Computed values

| Compound | Symmetry | Method | Remark | Result |
|---|---|---|---|---|
| SnZrBr6 | R-3 | PBEsol | - | elastic stiffness coefficient c13 13.22 GPa; elastic stiffness coefficient c33 32.76 GPa; elastic stiffness coefficient c44 15.47 GPa; Poisson's ratio (Voigt–Reuss–Hill average) 0.250; polycrystalline longitudinal sound velocity 2.648 km s⁻¹; transverse elastic wave velocity in the polycrystal 1.529 km s⁻¹ |
| Ag3Ga | P-6m2 | r2SCAN | - | elastic stiffness coefficient c13 74.63 GPa; elastic stiffness coefficient c33 155.5 GPa; elastic stiffness coefficient c44 29.76 GPa; Poisson's ratio (Voigt–Reuss–Hill average) 0.364; polycrystalline longitudinal sound velocity 3.780 km s⁻¹; transverse elastic wave velocity in the polycrystal 1.746 km s⁻¹ |
| Pt2TaMg | P4/mmm | r2SCAN | - | elastic stiffness coefficient c13 134.4 GPa; elastic stiffness coefficient c33 244.6 GPa; elastic stiffness coefficient c44 120.2 GPa; Poisson's ratio (Voigt–Reuss–Hill average) 0.279; polycrystalline longitudinal sound velocity 4.425 km s⁻¹; transverse elastic wave velocity in the polycrystal 2.450 km s⁻¹ |
| GaBiO2S | P4mm | PBEsol | - | elastic stiffness coefficient c13 62.50 GPa; elastic stiffness coefficient c33 136.1 GPa; elastic stiffness coefficient c44 31.06 GPa; Poisson's ratio (Voigt–Reuss–Hill average) 0.316; polycrystalline longitudinal sound velocity 4.826 km s⁻¹; transverse elastic wave velocity in the polycrystal 2.504 km s⁻¹ |
| BaSrZnAl | R3m | PBEsol | - | elastic stiffness coefficient c13 10.89 GPa; elastic stiffness coefficient c33 22.23 GPa; elastic stiffness coefficient c44 4.83 GPa; direction-averaged Drude plasma frequency 2.671 eV; intraband plasma frequency ωp (E ∥ ab) 2.991 eV; ωp ∥ c 1.876 eV |
| SrCaO2 | R-3m | PBEsol | - | elastic stiffness coefficient c13 60.72 GPa; elastic stiffness coefficient c33 191.9 GPa; elastic stiffness coefficient c44 71.38 GPa; Poisson's ratio (Voigt–Reuss–Hill average) 0.233; polycrystalline longitudinal sound velocity 6.647 km s⁻¹; transverse elastic wave velocity in the polycrystal 3.922 km s⁻¹ |
| In2TeSe | P4mm | optB88-vdW | - | elastic stiffness coefficient c13 24.81 GPa; elastic stiffness coefficient c33 33.27 GPa; elastic stiffness coefficient c44 9.87 GPa; Poisson's ratio (Voigt–Reuss–Hill average) 0.332; polycrystalline longitudinal sound velocity 2.949 km s⁻¹; transverse elastic wave velocity in the polycrystal 1.480 km s⁻¹ |
| MgBeHg2S4 | I-42m | PBEsol | - | elastic stiffness coefficient c13 57.48 GPa; elastic stiffness coefficient c33 79.55 GPa; elastic stiffness coefficient c44 31.92 GPa; Poisson's ratio (Voigt–Reuss–Hill average) 0.347; polycrystalline longitudinal sound velocity 4.216 km s⁻¹; transverse elastic wave velocity in the polycrystal 2.041 km s⁻¹ |
| ScTiAuGa | P4mm | PBEsol | - | elastic stiffness coefficient c13 106.4 GPa; elastic stiffness coefficient c33 170.8 GPa; elastic stiffness coefficient c44 82.76 GPa; direction-averaged Drude plasma frequency 3.911 eV; intraband plasma frequency ωp (E ∥ ab) 4.222 eV; ωp ∥ c 3.198 eV |
| ordered BeS0.5Te0.5 | I-42d | GAM | - | elastic stiffness coefficient c13 42.04 GPa; elastic stiffness coefficient c33 116.3 GPa; elastic stiffness coefficient c44 60.57 GPa; Poisson's ratio (Voigt–Reuss–Hill average) 0.201; polycrystalline longitudinal sound velocity 5.807 km s⁻¹; transverse elastic wave velocity in the polycrystal 3.554 km s⁻¹ |
| AgBS2 | I-42d | PBEsol | - | elastic stiffness coefficient c13 88.36 GPa; elastic stiffness coefficient c33 116.0 GPa; elastic stiffness coefficient c44 14.99 GPa; Poisson's ratio (Voigt–Reuss–Hill average) 0.394; polycrystalline longitudinal sound velocity 5.329 km s⁻¹; transverse elastic wave velocity in the polycrystal 2.227 km s⁻¹ |
| AlLiI4 | I-4 | PBEsol | - | elastic stiffness coefficient c13 6.25 GPa; elastic stiffness coefficient c33 11.20 GPa; elastic stiffness coefficient c44 5.82 GPa; Poisson's ratio (Voigt–Reuss–Hill average) 0.265; polycrystalline longitudinal sound velocity 1.655 km s⁻¹; transverse elastic wave velocity in the polycrystal 0.936 km s⁻¹ |
| SrMg5P4 | P-3m1 | optB88-vdW | - | elastic stiffness coefficient c13 30.71 GPa; elastic stiffness coefficient c33 103.6 GPa; elastic stiffness coefficient c44 38.18 GPa; Poisson's ratio (Voigt–Reuss–Hill average) 0.258; polycrystalline longitudinal sound velocity 6.478 km s⁻¹; transverse elastic wave velocity in the polycrystal 3.699 km s⁻¹ |
| TaInF6 | R-3m | PBEsol | - | elastic stiffness coefficient c13 10.06 GPa; elastic stiffness coefficient c33 20.02 GPa; elastic stiffness coefficient c44 4.40 GPa; Poisson's ratio (Voigt–Reuss–Hill average) 0.366; polycrystalline longitudinal sound velocity 2.162 km s⁻¹ |
| MgGa2Ge | P4/mmm | r2SCAN | doubtful: it relaxed to a cell whose proportions differ from the given one's by over 8% | elastic stiffness coefficient c13 45.03 GPa; elastic stiffness coefficient c33 76.68 GPa; elastic stiffness coefficient c44 4.58 GPa; direction-averaged Drude plasma frequency 10.22 eV; intraband plasma frequency ωp (E ∥ ab) 9.498 eV; ωp ∥ c 11.52 eV |
| ScZrAl | I4mm | PBEsol | - | elastic stiffness coefficient c13 81.62 GPa; elastic stiffness coefficient c33 107.0 GPa; elastic stiffness coefficient c44 93.50 GPa; Poisson's ratio (Voigt–Reuss–Hill average) 0.278; polycrystalline longitudinal sound velocity 5.822 km s⁻¹; transverse elastic wave velocity in the polycrystal 3.229 km s⁻¹ |
| ordered Mg0.4Hg0.2Zn0.4Se | I-4m2 | PBEsol | - | elastic stiffness coefficient c13 46.99 GPa; elastic stiffness coefficient c33 71.04 GPa; elastic stiffness coefficient c44 26.01 GPa; Poisson's ratio (Voigt–Reuss–Hill average) 0.345; polycrystalline longitudinal sound velocity 3.941 km s⁻¹; transverse elastic wave velocity in the polycrystal 1.919 km s⁻¹ |
| ZnCuPdCa | R3m | PBEsol | - | elastic stiffness coefficient c13 24.09 GPa; elastic stiffness coefficient c33 72.01 GPa; elastic stiffness coefficient c44 17.33 GPa; direction-averaged Drude plasma frequency 6.262 eV; intraband plasma frequency ωp (E ∥ ab) 6.914 eV; ωp ∥ c 4.693 eV |
| Cd4SbAsBr2 | I-4 | PBEsol | - | elastic stiffness coefficient c13 28.19 GPa; elastic stiffness coefficient c33 47.10 GPa; elastic stiffness coefficient c44 12.01 GPa; Poisson's ratio (Voigt–Reuss–Hill average) 0.380 |
| Ca2LiPO | P4/mmm | PBEsol | - | elastic stiffness coefficient c13 29.61 GPa; elastic stiffness coefficient c33 130.2 GPa; elastic stiffness coefficient c44 53.48 GPa; Poisson's ratio (Voigt–Reuss–Hill average) 0.185; polycrystalline longitudinal sound velocity 7.466 km s⁻¹; transverse elastic wave velocity in the polycrystal 4.640 km s⁻¹ |
| Au2MoMg | P4/mmm | PBEsol | - | elastic stiffness coefficient c13 145.1 GPa; elastic stiffness coefficient c33 192.4 GPa; elastic stiffness coefficient c44 84.67 GPa; direction-averaged Drude plasma frequency 6.075 eV; intraband plasma frequency ωp (E ∥ ab) 6.934 eV; ωp ∥ c 3.815 eV |
| ZnAuZr2 | P4mm | PBEsol | - | elastic stiffness coefficient c13 112.0 GPa; elastic stiffness coefficient c33 165.4 GPa; elastic stiffness coefficient c44 57.45 GPa; direction-averaged Drude plasma frequency 3.808 eV; intraband plasma frequency ωp (E ∥ ab) 4.328 eV; ωp ∥ c 2.458 eV |
| Al2GaZr | I4/mmm | HSE06 | - | elastic stiffness coefficient c13 43.04 GPa; elastic stiffness coefficient c33 221.1 GPa; elastic stiffness coefficient c44 92.73 GPa; Poisson's ratio (Voigt–Reuss–Hill average) 0.183; polycrystalline longitudinal sound velocity 6.684 km s⁻¹; transverse elastic wave velocity in the polycrystal 4.164 km s⁻¹ |
| GaMo2C | R3m | PBEsol | - | elastic stiffness coefficient c13 164.8 GPa; elastic stiffness coefficient c33 357.2 GPa; elastic stiffness coefficient c44 145.2 GPa; Poisson's ratio (Voigt–Reuss–Hill average) 0.262; polycrystalline longitudinal sound velocity 6.537 km s⁻¹; transverse elastic wave velocity in the polycrystal 3.712 km s⁻¹ |
| AgCs5Cl4 | I4/mmm | PBEsol | - | elastic stiffness coefficient c13 4.02 GPa; elastic stiffness coefficient c33 29.08 GPa; elastic stiffness coefficient c44 3.31 GPa; Poisson's ratio (Voigt–Reuss–Hill average) 0.299; polycrystalline longitudinal sound velocity 2.368 km s⁻¹; transverse elastic wave velocity in the polycrystal 1.268 km s⁻¹ |
| TlCaSCl | R3m | LDA | - | elastic stiffness coefficient c13 27.85 GPa; elastic stiffness coefficient c33 55.16 GPa; elastic stiffness coefficient c44 17.27 GPa; Poisson's ratio (Voigt–Reuss–Hill average) 0.310 |
| Pt2CuIn | I4/mmm | PBEsol | - | elastic stiffness coefficient c13 172.3 GPa; elastic stiffness coefficient c33 252.7 GPa; elastic stiffness coefficient c44 74.73 GPa; direction-averaged Drude plasma frequency 6.932 eV; intraband plasma frequency ωp (E ∥ ab) 6.198 eV; ωp ∥ c 8.207 eV |
| ordered Hf0.5Ti0.5Au | P4mm | PBEsol | - | elastic stiffness coefficient c13 128.3 GPa; elastic stiffness coefficient c33 229.8 GPa; elastic stiffness coefficient c44 95.51 GPa; direction-averaged Drude plasma frequency 4.029 eV; intraband plasma frequency ωp (E ∥ ab) 4.306 eV; ωp ∥ c 3.410 eV |
| LaLiTe2 | R-3m | PBEsol | - | elastic stiffness coefficient c13 22.47 GPa; elastic stiffness coefficient c33 47.49 GPa; elastic stiffness coefficient c44 15.44 GPa; Poisson's ratio (Voigt–Reuss–Hill average) 0.284; polycrystalline longitudinal sound velocity 3.206 km s⁻¹; transverse elastic wave velocity in the polycrystal 1.761 km s⁻¹ |
| Ba2TlRbCl6 | R3 | r2SCAN | - | elastic stiffness coefficient c13 14.18 GPa; elastic stiffness coefficient c33 16.00 GPa; elastic stiffness coefficient c44 5.91 GPa; Poisson's ratio (Voigt–Reuss–Hill average) 0.373; polycrystalline longitudinal sound velocity 2.658 km s⁻¹; transverse elastic wave velocity in the polycrystal 1.196 km s⁻¹ |
| Li2CsAs | R-3m | PBEsol+D3(BJ) | - | elastic stiffness coefficient c13 1.39 GPa; elastic stiffness coefficient c33 46.29 GPa; elastic stiffness coefficient c44 7.92 GPa; Poisson's ratio (Voigt–Reuss–Hill average) 0.198 |
| ZnSc2O4 | R3m | SOGGA11 | - | elastic stiffness coefficient c13 79.56 GPa; elastic stiffness coefficient c33 191.6 GPa; elastic stiffness coefficient c44 46.88 GPa; Poisson's ratio (Voigt–Reuss–Hill average) 0.336; polycrystalline longitudinal sound velocity 6.990 km s⁻¹; transverse elastic wave velocity in the polycrystal 3.472 km s⁻¹ |